| Compound | Case | Functional | Remark | Bond length Si-O [Å] | Shortest bond length Si-C [Å] | Longest bond length Si-C [Å] | Bond length Si-O (to the adsorbate) [Å] |
|---|---|---|---|---|---|---|---|
| α-cristobalite SiO$_{2}$(101) with OSiMe3 and OH coverages of 2.4 and 2.4 nm⁻² | surface Si atom (bonded to O and 2 C, and to O of the adsorbate; 1.3 Å below the adsorbate-free surface's top heavy atom) beside reacted MeCHO (turned into C3H7O (with CH3 from the slab, on Si)), areal coverage of 0.61 per square nanometer | r2SCAN+rVV10 | one of several forms of this termination; other products may be lower | 1.63 | 1.85 | 1.86 | 1.66 |